Within r²SCAN, an O atom (bonded to 2 Ga and 1 Zn; 1.61 Å from the defect) at an O vacancy holding two H (charge +2; as one H on metal and a hydroxyl; the missing O was bonded to 1 Ga and 2 Zn; nearest metals Ga at 1.8 Å, Zn at 2.5 Å, Zn at 2.8 Å, In at 3.1 Å and Ga at 3.7 Å) in low-density non-crystalline InGaZnO4 (mass density 4.75 g/cm³) (remark: not checked against measurements; a learned potential made the glass; without the cell's charged background, about 0.2 eV higher per unit of positive charge; with the core hole its sign may differ) is found to have an initial-state O 1s binding-energy shift (relative to its element's mean in the defect-free film) of 1.19 eV and an initial-state O 1s binding-energy shift (relative to the same atom without the defect) of 0.72 eV.

Within r²SCAN, an O atom (bonded to 3 Ga; 3.18 Å from the defect) at an O vacancy holding two H (charge 0; as two H on metals; the missing O was bonded to 4 Ga; nearest metals Ga at 1.8 Å, Ga at 2.1 Å, Ga at 2.2 Å, Ga at 2.3 Å and Ga at 3.2 Å) in glassy Ga2O3 (remark: not checked against measurements; a learned potential made the glass; with the core hole its sign may differ) is found to have an initial-state O 1s binding-energy shift (relative to its element's mean in the defect-free film) of 0.40 eV and an initial-state O 1s binding-energy shift (relative to the same atom without the defect) of 0.15 eV.

Within r²SCAN, an O atom (bonded to 1 Ga and 2 Zn; 3.72 Å from the defect) at interstitial H (charge +1; as a hydroxyl; nearest metals Zn at 2.3 Å, Zn at 2.4 Å, Ga at 2.5 Å, Zn at 2.5 Å and Zn at 2.6 Å) in amorphous gallium-zinc oxide (1:2 Ga:Zn) (remark: not checked against measurements; a learned potential made the glass; without the cell's charged background, about 0.2 eV higher per unit of positive charge; with the core hole its sign may differ) is found to have an initial-state O 1s binding-energy shift (relative to its element's mean in the defect-free film) of -0.17 eV and an initial-state O 1s binding-energy shift (relative to the same atom without the defect) of 0.00 eV.

Within r²SCAN, an O atom (bonded to 2 In and 1 Zn; 3.03 Å from the defect) at an O vacancy holding one H (charge +1; as H on metal; the missing O was bonded to 1 In, 1 Ga and 1 Zn; nearest metals In at 1.8 Å, Zn at 2.5 Å, Ga at 2.6 Å, In at 3.2 Å and Zn at 3.4 Å) in amorphous In-Ga-Zn-O (In:Ga:Zn = 1:1:4) (remark: not checked against measurements; a learned potential made the glass; without the cell's charged background, about 0.2 eV higher per unit of positive charge; with the core hole its sign may differ) is found to have an initial-state O 1s binding-energy shift (relative to its element's mean in the defect-free film) of -0.26 eV and an initial-state O 1s binding-energy shift (relative to the same atom without the defect) of 0.22 eV.

An O atom (bonded to 3 In and 1 Ga; 2.78 Å from the defect) at an O vacancy holding two H (charge +2; as one H on metal and a hydroxyl; the missing O was bonded to 2 In, 1 Ga and 1 Zn; nearest metals Zn at 2.0 Å, Ga at 2.1 Å, In at 2.5 Å, In at 2.9 Å and Ga at 3.2 Å) in amorphous In-Ga-Zn-O (In:Ga:Zn = 1:2:1) was studied in r²SCAN (remark: not checked against measurements; a learned potential made the glass; without the cell's charged background, about 0.2 eV higher per unit of positive charge; with the core hole its sign may differ), where its initial-state O 1s binding-energy shift (relative to its element's mean in the defect-free film) equals 0.43 eV and its initial-state O 1s binding-energy shift (relative to the same atom without the defect) equals 0.28 eV.

Within r²SCAN, an O atom (bonded to 2 In and 1 Ga; 3.15 Å from the defect) at interstitial H (charge -1; as H on metal; nearest metals In at 1.9 Å, In at 1.9 Å, Zn at 3.0 Å, Ga at 3.3 Å and In at 3.4 Å) in amorphous In-Ga-Zn-O (In:Ga:Zn = 2:2:1) (remark: not checked against measurements; a learned potential made the glass; usually not the lowest form at this charge; without the cell's charged background, about 0.2 eV higher per unit of positive charge; with the core hole its sign may differ) is found to have an initial-state O 1s binding-energy shift (relative to its element's mean in the defect-free film) of -0.31 eV and an initial-state O 1s binding-energy shift (relative to the same atom without the defect) of -0.12 eV.

An O atom (bonded to 3 In and 1 Ga; to 2 In and 1 Ga without the defect; 3.46 Å from the defect) at interstitial H (charge +1; as a hydroxyl; nearest metals Zn at 2.5 Å, In at 2.5 Å, Ga at 2.6 Å, Zn at 2.7 Å and Zn at 3.0 Å) in amorphous In-Ga-Zn-O (In:Ga:Zn = 5:1:6) was studied in r²SCAN (remark: not checked against measurements; a learned potential made the glass; includes a lasting rearrangement of the glass; without the cell's charged background, about 0.2 eV higher per unit of positive charge; with the core hole its sign may differ), where its initial-state O 1s binding-energy shift (relative to its element's mean in the defect-free film) equals 0.18 eV and its initial-state O 1s binding-energy shift (relative to the same atom without the defect) equals 0.35 eV.

Within r²SCAN, an O atom (bonded to 1 In, 1 Ga and 2 Zn; 3.19 Å from the defect) at an O vacancy holding one H (charge +1; as H on metal; the missing O was bonded to 1 In, 1 Ga and 2 Zn; nearest metals Ga at 1.8 Å, Zn at 2.0 Å, Zn at 2.4 Å, In at 2.6 Å and Zn at 3.5 Å) in amorphous In-Ga-Zn-O (In:Ga:Zn = 2:1:3) (remark: not checked against measurements; a learned potential made the glass; without the cell's charged background, about 0.2 eV higher per unit of positive charge; with the core hole its sign may differ) is found to have an initial-state O 1s binding-energy shift (relative to its element's mean in the defect-free film) of 0.79 eV and an initial-state O 1s binding-energy shift (relative to the same atom without the defect) of 0.13 eV.

An O atom (bonded to 4 In; 3.88 Å from the defect) at interstitial H (charge -1; as a hydroxyl; nearest metals Ga at 2.5 Å, Zn at 2.7 Å, In at 2.7 Å, Zn at 3.1 Å and In at 3.2 Å) in amorphous In-Ga-Zn-O (In:Ga:Zn = 4:1:1) was studied in r²SCAN (remark: not checked against measurements; a learned potential made the glass; it may ionize in a larger cell; metals trap two of the electrons, and in HSE06 such forms are almost never as stable as charge +1; without the cell's charged background, about 0.2 eV higher per unit of positive charge; with the core hole its sign may differ), where its initial-state O 1s binding-energy shift (relative to its element's mean in the defect-free film) equals -0.49 eV and its initial-state O 1s binding-energy shift (relative to the same atom without the defect) equals -0.03 eV.

An O atom (bonded to 2 In and 1 Ga; 1.73 Å from the defect) at interstitial H (charge +1; as a hydroxyl; nearest metals In at 2.7 Å, Ga at 2.7 Å, In at 2.7 Å, Ga at 2.8 Å and In at 2.9 Å) in amorphous In-Ga oxide (In:Ga = 1:1) was studied in r²SCAN (remark: not checked against measurements; a learned potential made the glass; includes a lasting rearrangement of the glass; without the cell's charged background, about 0.2 eV higher per unit of positive charge; with the core hole its sign may differ), where its initial-state O 1s binding-energy shift (relative to its element's mean in the defect-free film) equals -0.01 eV and its initial-state O 1s binding-energy shift (relative to the same atom without the defect) equals 0.28 eV.

An O atom (bonded to 3 Ga; 2.90 Å from the defect) at an O vacancy (charge +2; the missing O was bonded to 2 In and 1 Ga; nearest metals In at 2.0 Å, In at 2.4 Å, Ga at 2.6 Å, Ga at 3.0 Å and Ga at 3.4 Å) in amorphous In-Ga-Zn-O (In:Ga:Zn = 3:2:1) was studied in r²SCAN (remark: not checked against measurements; a learned potential made the glass; without the cell's charged background, about 0.2 eV higher per unit of positive charge; with the core hole its sign may differ), where its initial-state O 1s binding-energy shift (relative to its element's mean in the defect-free film) equals 0.25 eV and its initial-state O 1s binding-energy shift (relative to the same atom without the defect) equals 0.05 eV.

An O atom (bonded to 4 In; 3.43 Å from the defect) at an O vacancy (charge +2; the missing O was bonded to 3 In and 1 Ga; nearest metals Ga at 1.9 Å, In at 2.3 Å, In at 2.5 Å, In at 2.5 Å and In at 3.4 Å) in amorphous In-Ga oxide (In:Ga = 3:1) was studied in r²SCAN (remark: not checked against measurements; a learned potential made the glass; includes a lasting rearrangement of the glass; without the cell's charged background, about 0.2 eV higher per unit of positive charge; with the core hole its sign may differ), where its initial-state O 1s binding-energy shift (relative to its element's mean in the defect-free film) equals 0.02 eV and its initial-state O 1s binding-energy shift (relative to the same atom without the defect) equals 0.04 eV.

Within r²SCAN, an O atom (bonded to 1 In and 3 Zn; 2.94 Å from the defect) at an O vacancy holding one H (charge +1; as H on metal; the missing O was bonded to 3 In and 1 Zn; nearest metals Zn at 2.1 Å, In at 2.1 Å, In at 2.6 Å, In at 3.1 Å and In at 3.2 Å) in amorphous indium-zinc oxide (1:2 In:Zn) (remark: not checked against measurements; a learned potential made the glass; without the cell's charged background, about 0.2 eV higher per unit of positive charge; with the core hole its sign may differ) is found to have an initial-state O 1s binding-energy shift (relative to its element's mean in the defect-free film) of -0.03 eV and an initial-state O 1s binding-energy shift (relative to the same atom without the defect) of 0.05 eV.

An O atom (bonded to 3 In and 1 Zn; 3.41 Å from the defect) at an O vacancy holding two H (charge 0; as two H on metals; the missing O was bonded to 4 In; nearest metals In at 2.1 Å, In at 2.2 Å, In at 2.6 Å, In at 2.6 Å and In at 3.3 Å) in amorphous In-Ga-Zn oxide (In:Ga:Zn = 4:2:3) was studied in r²SCAN (remark: not checked against measurements; a learned potential made the glass; with the core hole its sign may differ), where its initial-state O 1s binding-energy shift (relative to its element's mean in the defect-free film) equals -0.07 eV and its initial-state O 1s binding-energy shift (relative to the same atom without the defect) equals 0.20 eV.

An O atom (bonded to 3 In and 1 Zn; 2.47 Å from the defect) at interstitial H (charge -1; as H on metal; nearest metals Zn at 1.7 Å, In at 2.0 Å, Zn at 2.7 Å, In at 2.8 Å and In at 3.2 Å) in amorphous In-Zn oxide (In:Zn = 2:1) was studied in r²SCAN (remark: not checked against measurements; a learned potential made the glass; usually not the lowest form at this charge; without the cell's charged background, about 0.2 eV higher per unit of positive charge; with the core hole its sign may differ), where its initial-state O 1s binding-energy shift (relative to its element's mean in the defect-free film) equals 0.03 eV and its initial-state O 1s binding-energy shift (relative to the same atom without the defect) equals 0.00 eV.

An O atom (bonded to 2 In and 1 Ga; to 2 In and 2 Ga without the defect; 3.83 Å from the defect) at an O vacancy holding one H (charge +1; as H on metal; the missing O was bonded to 2 In and 1 Ga; nearest metals Ga at 1.9 Å, In at 2.2 Å, In at 2.4 Å, Ga at 3.0 Å and Ga at 3.4 Å) in amorphous In-Ga oxide (In:Ga = 1:2) was studied in r²SCAN (remark: not checked against measurements; a learned potential made the glass; without the cell's charged background, about 0.2 eV higher per unit of positive charge; with the core hole its sign may differ), where its initial-state O 1s binding-energy shift (relative to its element's mean in the defect-free film) equals -0.35 eV and its initial-state O 1s binding-energy shift (relative to the same atom without the defect) equals 0.17 eV.

Within r²SCAN, an O atom (bonded to 3 In; 3.95 Å from the defect) at an O vacancy holding two H (charge 0; as two H on metals; the missing O was bonded to 4 In; nearest metals In at 1.9 Å, In at 2.2 Å, In at 2.4 Å, In at 2.4 Å and Ga at 3.4 Å) in amorphous In-Ga-Zn-O (In:Ga:Zn = 3:1:2) (remark: not checked against measurements; a learned potential made the glass; with the core hole its sign may differ) is found to have an initial-state O 1s binding-energy shift (relative to its element's mean in the defect-free film) of -0.37 eV and an initial-state O 1s binding-energy shift (relative to the same atom without the defect) of -0.01 eV.

An O atom (bonded to 2 Ga and 2 Zn; 3.25 Å from the defect) at an O vacancy holding two H (charge +2; as one H on metal and a hydroxyl; the missing O was bonded to 1 In, 1 Ga and 2 Zn; nearest metals Ga at 1.9 Å, Zn at 2.0 Å, Zn at 2.2 Å, In at 3.1 Å and Ga at 3.5 Å) in amorphous In-Ga-Zn-O (In:Ga:Zn = 1:3:6) was studied in r²SCAN (remark: not checked against measurements; a learned potential made the glass; without the cell's charged background, about 0.2 eV higher per unit of positive charge; with the core hole its sign may differ), where its initial-state O 1s binding-energy shift (relative to its element's mean in the defect-free film) equals 0.70 eV and its initial-state O 1s binding-energy shift (relative to the same atom without the defect) equals 0.13 eV.

Within r²SCAN, an O atom (bonded to 1 In, 2 Ga and 1 Zn; 3.45 Å from the defect) at interstitial H (charge +1; as a hydroxyl; nearest metals Ga at 2.4 Å, Zn at 2.8 Å, In at 2.8 Å, In at 3.4 Å and In at 3.5 Å) in amorphous In-Ga-Zn-O (In:Ga:Zn = 2:3:1) (remark: not checked against measurements; a learned potential made the glass; without the cell's charged background, about 0.2 eV higher per unit of positive charge; with the core hole its sign may differ) is found to have an initial-state O 1s binding-energy shift (relative to its element's mean in the defect-free film) of 0.32 eV and an initial-state O 1s binding-energy shift (relative to the same atom without the defect) of 0.18 eV.

Within r²SCAN, an O atom (bonded to 3 In; 3.03 Å from the defect) at an O vacancy holding one H (charge +1; as H on metal; the missing O was bonded to 3 In; nearest metals In at 2.3 Å, In at 2.7 Å, In at 2.8 Å, In at 2.8 Å and In at 3.6 Å) in glassy In2O3 (remark: not checked against measurements; a learned potential made the glass; without the cell's charged background, about 0.2 eV higher per unit of positive charge; with the core hole its sign may differ) is found to have an initial-state O 1s binding-energy shift (relative to its element's mean in the defect-free film) of 0.28 eV and an initial-state O 1s binding-energy shift (relative to the same atom without the defect) of 0.23 eV.

Within r²SCAN, an O atom (neighbours In at 2.08 Å (which has 6 O), In at 2.12 Å (5 O), In at 2.17 Å (5 O)) in amorphous In-Ga-Zn-O (In:Ga:Zn = 10:1:1) (pristine, quenched model 4) (remark: not checked against measurements; a learned potential made the glass) is found to have an initial-state O 1s binding-energy shift (relative to its element's mean in the defect-free film) of -0.46 eV.

An O atom (bonded to 3 In and 1 Zn; 3.59 Å from the defect) at an O vacancy (charge 0; the missing O was bonded to 1 In and 2 Zn; nearest metals In at 1.7 Å, Zn at 1.7 Å, Zn at 2.6 Å, In at 3.5 Å and In at 3.6 Å) in amorphous indium-zinc oxide (5:1 In:Zn) was studied in r²SCAN (remark: not checked against measurements; a learned potential made the glass; with the core hole its sign may differ), where its initial-state O 1s binding-energy shift (relative to its element's mean in the defect-free film) equals 0.06 eV and its initial-state O 1s binding-energy shift (relative to the same atom without the defect) equals -0.11 eV.

An O atom (bonded to 2 Ga and 1 Zn; 2.33 Å from the defect) at an O vacancy (charge 0; the missing O was bonded to 3 Ga; nearest metals Ga at 1.4 Å, Ga at 1.6 Å, Ga at 2.3 Å, Zn at 3.2 Å and Ga at 3.3 Å) in amorphous gallium-zinc oxide (2:1 Ga:Zn) was studied in r²SCAN (remark: not checked against measurements; a learned potential made the glass; with the core hole its sign may differ), where its initial-state O 1s binding-energy shift (relative to its element's mean in the defect-free film) equals 0.06 eV and its initial-state O 1s binding-energy shift (relative to the same atom without the defect) equals 0.38 eV.

Within r²SCAN, an O atom (bonded to 4 Zn; 3.17 Å from the defect) at interstitial H (charge -1; as a hydroxyl; nearest metals In at 2.3 Å, Zn at 2.4 Å, Zn at 2.6 Å, In at 2.7 Å and Zn at 2.7 Å) in amorphous indium-zinc oxide (1:3 In:Zn) (remark: not checked against measurements; a learned potential made the glass; it may ionize in a larger cell; metals trap two of the electrons, and in HSE06 such forms are almost never as stable as charge +1; without the cell's charged background, about 0.2 eV higher per unit of positive charge; with the core hole its sign may differ) is found to have an initial-state O 1s binding-energy shift (relative to its element's mean in the defect-free film) of 0.59 eV and an initial-state O 1s binding-energy shift (relative to the same atom without the defect) of 0.18 eV.

An O atom (bonded to 1 Ga and 2 Zn; 3.91 Å from the defect) at interstitial H (charge +1; as a hydroxyl; nearest metals In at 2.5 Å, In at 2.6 Å, Zn at 2.7 Å, In at 2.8 Å and Zn at 2.8 Å) in amorphous In-Ga-Zn-O (In:Ga:Zn = 1:1:2) was studied in r²SCAN (remark: not checked against measurements; a learned potential made the glass; without the cell's charged background, about 0.2 eV higher per unit of positive charge; with the core hole its sign may differ), where its initial-state O 1s binding-energy shift (relative to its element's mean in the defect-free film) equals -0.34 eV and its initial-state O 1s binding-energy shift (relative to the same atom without the defect) equals 0.01 eV.

Within r²SCAN, an O atom (bonded to 3 In and 1 Zn; 2.51 Å from the defect) at interstitial H (charge -1; as a hydroxyl; nearest metals In at 2.4 Å, In at 2.6 Å, In at 2.6 Å, Ga at 2.7 Å and In at 3.0 Å) in amorphous In-Ga-Zn-O (In:Ga:Zn = 5:1:3) (remark: not checked against measurements; a learned potential made the glass; the structure isn't a minimum in HSE06; it may ionize in a larger cell; metals trap two of the electrons, and in HSE06 such forms are almost never as stable as charge +1; without the cell's charged background, about 0.2 eV higher per unit of positive charge; with the core hole its sign may differ) is found to have an initial-state O 1s binding-energy shift (relative to its element's mean in the defect-free film) of -0.11 eV and an initial-state O 1s binding-energy shift (relative to the same atom without the defect) of -0.04 eV.

An O atom (bonded to 2 Ga and 2 Zn; 2.72 Å from the defect) at an O vacancy holding two H (charge +2; as one H on metal and a hydroxyl; the missing O was bonded to 1 In, 1 Ga and 2 Zn; nearest metals In at 1.8 Å, Zn at 2.0 Å, Zn at 2.2 Å, Ga at 2.4 Å and Zn at 3.6 Å) in amorphous In-Ga-Zn-O (In:Ga:Zn = 2:1:1) was studied in r²SCAN (remark: not checked against measurements; a learned potential made the glass; without the cell's charged background, about 0.2 eV higher per unit of positive charge; with the core hole its sign may differ), where its initial-state O 1s binding-energy shift (relative to its element's mean in the defect-free film) equals 0.97 eV and its initial-state O 1s binding-energy shift (relative to the same atom without the defect) equals 0.56 eV.